Simulation summary

* AuAg<sub>4</sub> (space group #71): r²SCAN unit cell dimension a 2.879 Å, unit-cell parameter b 4.137 Å, unit cell dimension c 14.54 Å, mass density 12.05 g/cm^3, avg. NN distance r<sub>NN</sub> 2.879 Å